DFT results

crystal; space group; system; theory; result; expt.
In2La; No. 65; -; SevenNet-l3i5 (machine-learned potential); ΔHf -0.51 eV atom⁻¹; -
ScBi2SeS3Cl; Cm; +0.75% biaxial strain in the (001) plane; hybrid DFT (HSE06); volume 25.6 Å3/atom; -
C4H12Si; No. 62; 6 GPa; non-SCC DFTB+LJ (tight binding); electron effective mass m* 5.29 m0; -
AgZn7Pt; No. 42; -; WC; near-Fermi-level density of states (DOS, window half-width ≈ 0.2 eV) 0.239 states/eV per atom; -
Hg2Zn3Se4Te; Imm2; -; MACE-MPA-0 (machine-learned potential); ΔHf -0.47 eV atom⁻¹; -
copper gallium selenide; No. 84; -; M06-SX; "strong optical absorption onset E_onset at 10 μm⁻¹ 4.178 eV; power reflection coefficient at 589 nm 15.17 %; refractive index at a wavelength of 589 nm 2.276; extinction coefficient at 589 nm 0.000; refractive index at a wavelength of 193 nm 2.666; extinction coefficient at 193 nm 1.028"; CuGaSe2 (chalcopyrite, I-42d): refractive index 2.72
In2AuPd; No. 164; -; hybrid DFT (HSE06); calculated band gap 0.00 eV; -
Sc2CuAgO4; C2/m; -; DFT (r2SCAN); "shortest center-to-vertex distance in the Cu coordination polyhedron 1.862 Å; longest center-to-vertex distance in the Cu coordination polyhedron 1.863 Å"; -